According to r2SCAN+rVV10, the reaction Si-Si + H2 → Si-H + H-Si of one molecule with one Si-Si bond in hydrogenated amorphous silicon carbide (SiC:H) with 42% H (modelled as Si40C44H60) (at one 2.41 Å bond picked as typical, with the attacked Si bonded to 3 C and 1 Si, and the leaving Si to 3 C and 1 Si at angles of 100°, 104° and 118° to the bond) (remark: the glass is a bond-switching model; other bonds change too; the molecule is no longer intact at the start) has a zero-point correction to the energy of the molecule beside the bond before it reacts (relative to the free gas and the empty glass) of 0.27 eV.

At the r2SCAN+rVV10 level, the reaction Si-CH3 + NH3 → Si-NH2 + CH4 of one molecule with one Si-CH3 bond in non-crystalline SiCN hydrogenated to 39 at.% H (cell formula Si₃₆N₂₂C₂₈H₅₄) (one site picked for a low-lying TS, d(Si–C) = 1.86 Å, attacked Si bound to 2 N + 2 C, leaving C to 3 H + 1 Si, ∠Si–C–X = 110°, 111°, 112°) (remark: the glass is a bond-switching model) shows a zero-point correction to the energy of the molecule beside the bond before it reacts (relative to the free gas and the empty glass) of 0.05 eV, a zero-point correction to the transition-state energy (relative to the free gas and the empty glass) of -0.05 eV and a zero-point correction to the reaction energy (from the free gas and the empty glass, with the by-product removed to the gas) of 0.00 eV.

According to r2SCAN+rVV10, the reaction Si-N + NH3 → Si-NH2 + H-N of one molecule with one Si-N bond in amorphous SiBCN network in which 8% of the atoms are hydrogen (simulation cell Si₂₈B₂₄N₅₄C₈H₁₀) (one representative scissile bond (1.74 Å), attacked Si centre bound to 4 N, leaving-group N bound to 1 B and 2 Si at 116° and 121° to the scissile bond) (remark: the glass is a bond-switching model; other bonds change too; this glass's gap and easiest reactions may be those of defects) has a zero-point correction to the energy of the molecule beside the bond before it reacts (relative to the free gas and the empty glass) of 0.18 eV.

At the r2SCAN+rVV10 level, the reaction Si-O + H2O → Si-OH + H-O of one molecule with one Si-O bond in amorphous ZrSiO4 (at one 1.64 Å bond picked for a low transition state, with the attacked Si bonded to 4 O, and the leaving O to 1 Si and 2 Zr at angles of 100° and 137° to the bond) (remark: a learned potential made the glass; other bonds change too) shows a zero-point correction to the energy of the molecule beside the bond before it reacts (relative to the free gas and the empty glass) of 0.11 eV.

According to r2SCAN+rVV10, the reaction Si-H + HF → Si-F + H2 of one molecule with one Si-H bond in silicon-rich amorphous SiN:H network in which H makes up 13% of the atoms (Si₅₂N₅₆H₁₆ cell) (one typical site, r(Si–H) = 1.48 Å, CN of attacked Si = 1 H + 3 N, CN of leaving H = 1 Si) (remark: the glass is a bond-switching model) has a zero-point correction to the energy of the molecule beside the bond before it reacts (relative to the free gas and the empty glass) of 0.07 eV, a zero-point correction to the transition-state energy (relative to the free gas and the empty glass) of -0.04 eV and a zero-point correction to the reaction energy (from the free gas and the empty glass, with the by-product removed to the gas) of -0.14 eV.

According to r2SCAN+rVV10, the reaction Si-F + HF → Si-F + HF of one molecule with one Si-F bond in FSG (SiOF) with 7 at.% F (modeled as Si₃₆F₈O₆₈) (single site chosen for low product energy, bond length: 1.59 Å, attacked Si coordination: 1 F + 3 O, leaving F coordination: 1 Si) (remark: the glass is a bond-switching model) has a zero-point correction to the energy of the molecule beside the bond before it reacts (relative to the free gas and the empty glass) of 0.07 eV and a zero-point correction to the transition-state energy (relative to the free gas and the empty glass) of 0.00 eV.

At the r2SCAN+rVV10 level, the reaction Si-O + H2O → Si-OH + H-O of one molecule with one Si-O bond in amorphous CaMgSi2O6 (at one 1.68 Å bond picked as typical, with the attacked Si bonded to 4 O, and the leaving O to 2 Si and 1 Ca at angles of 89° and 124° to the bond) (remark: a learned potential made the glass; other bonds change too; includes a lasting rearrangement of the glass) shows a zero-point correction to the energy of the molecule beside the bond before it reacts (relative to the free gas and the empty glass) of 0.15 eV, a zero-point correction to the transition-state energy (relative to the free gas and the empty glass) of 0.02 eV and a zero-point correction to the reaction energy (from the free gas and the empty glass) of 0.13 eV.

At the r2SCAN+rVV10 level, the reaction Si-O + CH3OH → Si-OCH3 + H-O of one molecule with one Si-O bond in amorphous SiO2 (at one 1.62 Å bond picked for a low product, with the attacked Si bonded to 4 O, and the leaving O to 2 Si at an angle of 143° to the bond) (remark: a learned potential made the glass) shows a zero-point correction to the energy of the molecule beside the bond before it reacts (relative to the free gas and the empty glass) of 0.07 eV, a zero-point correction to the transition-state energy (relative to the free gas and the empty glass) of -0.04 eV and a zero-point correction to the reaction energy (from the free gas and the empty glass) of 0.05 eV.

At the r2SCAN+rVV10 level, the reaction Si-CH3 + H2 → Si-H + CH4 of one molecule with one Si-CH3 bond in methyl-terminated OSG (SiCOH) with Me/Si ≈ 0.67 (Si₂₇C₁₈O₄₅H₅₄ cell) (attack at the Si of one SiO3C1 unit, 1.83 Å bond taken as typical, leaving C attached to 3 H and 1 Si at 109°, 110° and 113° to this bond) (remark: the glass is a bond-switching model) shows a zero-point correction to the energy of the molecule beside the bond before it reacts (relative to the free gas and the empty glass) of 0.03 eV and a zero-point correction to the reaction energy (from the free gas and the empty glass, with the by-product removed to the gas) of 0.19 eV.

At the r2SCAN+rVV10 level, the reaction P-O + NH3 → P-NH2 + H-O of one molecule with one P-O bond in amorphous phosphosilicate with a 1:8 phosphorus-to-silicon atom ratio (represented by Si₃₂P₄O₇₄) (at a single typical bond 1.55 Å long, where the attacked phosphorus has 4 P–O bonds and the leaving oxygen has 1 O–P and 1 O–Si bonds 147° apart) (remark: the glass is a bond-switching model) shows a zero-point correction to the energy of the molecule beside the bond before it reacts (relative to the free gas and the empty glass) of 0.10 eV, a zero-point correction to the transition-state energy (relative to the free gas and the empty glass) of 0.08 eV and a zero-point correction to the reaction energy (from the free gas and the empty glass) of 0.12 eV.

According to r2SCAN+rVV10, the reaction Si-O + HF → Si-F + H-O of one molecule with one Si-O bond in low-k organosilicate glass (SiCOH) with a 1:1 CH3:Si ratio (Si₂₂C₂₂O₃₃H₆₆ supercell) (for one representative 1.62 Å Si–O bond, attacked Si coordinated by 3 O and 1 C, leaving O by 2 Si, Si–O–Si angle 150°) (remark: the glass is a bond-switching model) has a zero-point correction to the energy of the molecule beside the bond before it reacts (relative to the free gas and the empty glass) of 0.07 eV, a zero-point correction to the transition-state energy (relative to the free gas and the empty glass) of 0.03 eV and a zero-point correction to the reaction energy (from the free gas and the empty glass) of 0.10 eV.

At the r2SCAN+rVV10 level, the reaction Si-O + H2 → Si-H + H-O of one molecule with one Si-O bond in BPSG dielectric containing three boron and two phosphorus atoms per 14 silicon atoms (represented by Si₂₈B₆P₄O₇₅) (for one representative 1.61 Å Si–O bond, attacked Si coordinated by 4 O, leaving O by 2 Si, Si–O–Si angle 137°) (remark: the glass is a bond-switching model) shows a zero-point correction to the energy of the molecule beside the bond before it reacts (relative to the free gas and the empty glass) of 0.09 eV, a zero-point correction to the transition-state energy (relative to the free gas and the empty glass) of 0.13 eV and a zero-point correction to the reaction energy (from the free gas and the empty glass) of 0.23 eV.